| Compound | Space group | System | Functional | Remark | Result |
|---|---|---|---|---|---|
| cadmium zinc oxide Cd7ZnO8 | P4/mmm | - | DFT (PBEsol) | doubtful: the average over energy may be far from the value at the Fermi level itself, and can even change the other way | average DOS within approximately ±0.4 eV of the Fermi level 0.205 states/eV per atom |
| iridium nickel oxide IrNiO4 | - | thin film exposing the (001) face, thickness: approx. 10 Å, indexing: ordered cell, substitution: N for outermost O | HSE06 hybrid DFT | - | largest atomic spin magnetic moment 1.210 μ_B |